- A15 RhCr3, chromium-site vanadium, 1/24 substitution: DFT (PBEsol) substitutional energy -0.55 eV
- Ru3GaAl2 in Cmmm: r2SCAN+SOC density of electronic states g(E) within roughly 0.4 eV on either side of the Fermi level 0.732 states/eV per atom
- Zn3Mg3S4Te2 in P3m1, #156, point defect V_Te[0] (next to 4 Mg), 36-atom supercell: DFT (PBEsol) theoretical energy separation between the highest filled and lowest empty states 0.060 eV
- CrMn2CGe (100) surface in I4/mcm, #140, 7.8 Å thick layer: vdW-DF work function φ 3.50 eV
- SnInLaCa in F-43m, #216, point defect Ca_Sn[0], 32 atoms per supercell, pure elements as reference: DFT (r2SCAN) (remark: doubtful) ΔEf 0.66 eV
- CaZn2Si2 in I4/mmm, As substituting for Si, 1 in 10: DFT (PBEsol) substitutional energy 0.08 eV
- rubidium hexafluororuthenate(V), (11-20) slab, thickness ~8 Å, Cl replacing the outermost F atoms: DFT (PBEsol) ionization energy 7.13 eV
- InVTiC (11-20) surface in P6_3mc, #186, 7.6 Å thick layer: MACE-MPA-0 (machine-learned potential) surface energy γ 2.05 J m⁻²